First-principles data

Formula & Symmetry & Functional & Density [g/cm³] \\
\hline
Bi$_3$LaO$_4$Te$_2$ & P$\bar{1}$ & r2SCAN+D4 & 8.74 \\